With evGW@r²SCAN, we obtain for Hf1 S1 Se1 (P2_1/m) a computed electronic band gap of 2.00 eV. Calculations on Pt5Ga (C2/m) with DFT-PBEsol yield a computed electronic band gap of 0.00 eV. With hybrid DFT (HSE06), we obtain for Ag1 F1 Se1 Sn1 (P4/nmm) a computed electronic band gap of 1.67 eV. With hybrid DFT (HSE06), we obtain for ordered Zr2Ge0.5Si0.5 (I422) (ε_biax = -1.5% in the (100) plane) a computed electronic band gap of 0.00 eV.